In3GaPAs3 (space group Pmm2, #25) by PBEsol (remark: without LO-TO splitting) -> top optical phonon 311 cm⁻¹